1. 3-atom Mn cluster on Si(100)-(2×1):H with one H on each dimer atom, most stable isomer identified, with any surface reaction: rev-vdW-DF2 (remark: the same calculation in r2SCAN+rVV10 missed its lab check; an atom lies within the surface; includes the cost of raising sunken adatoms to the surface; it reacts with the surface, and a lower structure may well be missing) binding energy per atom relative to isolated adatoms (positive = bound) 0.37 eV